DFT results

Al(CH3)F2* fragmentation step giving AlF2* + CH3* on an Mo(111) slab | harmonic transition-state theory on RPBE//rev-vdW-DF2 | log₁₀ of the forward rate constant k_f (s⁻¹) at 200 °C 5.6 | log₁₀ of the forward rate constant k_f (s⁻¹) at 300 °C 6.9 | log₁₀ of the forward rate constant k_f (s⁻¹) at 400 °C 7.8 | log10 of the site-normalized backward rate constant in s⁻¹ at unit coverages, 300 °C 8.9 | base-10 logarithm of the reactive sticking coefficient at 300 °C 0.0